DFT results

According to r2SCAN, K2RbBi (space group Fm-3m, #225) (remark: doubtful: the cell and its end members may not have kept one structure) has an energy of mixing from Rb3Bi and K3Bi in the Fm-3m structure of -22.41 meV/atom.